Computed values

Within HSE06+D3, C<sub>12</sub>H<sub>4</sub>P<sub>2</sub>Se<sub>2</sub> [P-1, triclinic] is found to have a calculated band gap E<sub>g</sub> of 1.4 eV.
In2AlB2N5 [R3m] was studied in HSE, where its calculated smallest direct gap equals 1.772 eV.
Cs2PoI6 [Fm-3m] was studied in r²SCAN (remark: without LO-TO splitting), where its highest Γ-point phonon frequency equals 137 cm-1.
Cd<sub>4</sub>Mg<sub>4</sub>S<sub>7</sub>Se [P3m1, trigonal] was studied in r²SCAN, where its effective mass of electrons equals 0.22 m0.
AgBaF<sub>6</sub> [R-3m, rhombohedral] was studied in GGA-PBEsol, where its calculated band gap E<sub>g</sub> equals 0.0 eV.
GaCo<sub>4</sub> [I4/m, tetragonal] was studied in HSE, where its calculated band gap E<sub>g</sub> equals 0.0 eV.
Within HSE, GaNiPtPd [P4/nmm, tetragonal] is found to have a density of states within about 0.2 eV of the Fermi energy of 0.397 states/eV per atom.
α-magnesium sesquicarbide ((001) plane strained biaxially by -1%) was studied in PET-OMat-S (machine-learned potential), where its cell volume per atom equals 13 A^3/atom.
Within r²SCAN, RuTa<sub>5</sub>Ge<sub>2</sub> [P-4m2, tetragonal] (using the V<sub>5</sub>RuGe<sub>2</sub> cell parameters) is found to have a density of states within about 0.2 eV of the Fermi energy of 0.303 states/eV per atom.
Within MACE-MPA-0 (machine-learned potential), CdBiAsO5 [P-1] (-1.5% biaxial strain in the (001) plane) is found to have an E(ε) − E(0) of 1.986 meV atom⁻¹ and an average in-plane stress (σ<sub>xx</sub> + σ<sub>yy</sub>)/2 (tensile > 0) of -1.397 GPa.
Al<sub>3</sub>Ga<sub>2</sub>In<sub>2</sub>As<sub>7</sub> [R3m, rhombohedral] was studied in PET-OMat-S (machine-learned potential), where its bulk elastic modulus equals 58 GPa.
RhFeCaP<sub>2</sub> [C2, monoclinic] was studied in r²SCAN, where its density of states within about 0.4 eV of the Fermi energy equals 0.423 states/eV per atom and its energy per atom referenced to the I-4m2 atomic arrangement equals -33.91 meV atom⁻¹.